| formula | space group | case | functional | remark | result |
|---|---|---|---|---|---|
| ordered Ti4FeZn0.5Cd0.5 | I4/mmm | +1.5% strain applied along the [001] axis | PBEsol | without LO-TO splitting | highest Γ-point phonon frequency 337 cm⁻¹ |
| PdTe5 | P2/m | - | r2SCAN | - | average DOS within approximately ±0.2 eV of the Fermi level 0.382 states/eV per atom |